Simulation summary

| crystal | symmetry | experiment | theory | result |
|---|---|---|---|---|
| CuGaGe2N4 | No. 82 | - | r²SCAN | net magnetic moment 0.00 μB/atom |
| Y3H2S3 | No. 139 | - | r2SCAN+rVV10 | formation energy -1.83 eV/atom |
| BaCa2Bi2 | No. 36 | - | r2SCAN+rVV10 | highest vibration at Γ, without the longitudinal shift 226 cm⁻¹; frequency of the strongest infrared line 133 cm⁻¹; share of the strongest infrared line in the strength of all 31 %; strength of the strongest infrared line 302 km/mol per formula unit; strength per volume of all the infrared lines 5.21 km/mol per Å³ |
| K2Pt2B | No. 108 | - | r²SCAN | theoretical band gap 0.00 eV |
| SrS2 | I4/mcm | - | HSE | theoretical least direct gap 2.98 eV; density 3.50 g/cm³; energy above competing phases 30 meV/atom |
| copper monosulfide (CuS) | No. 166 | CuS (hexagonal, P63/mmc): formation enthalpy = -52.3 kJ/mol (298 K) | GGA-PBEsol | formation energy -0.15 eV/atom |
| Mg2NCl | R-3m | - | r²SCAN | net magnetic moment 0.00 μB/atom |
| LiNbO3-type ZnSnO3 | R3c | - | an optimally tuned hybrid (PBE-based) | tuned share of exact exchange at short range 24.5 %; spread of the Wannier function that it's tuned on 0.95 Å² |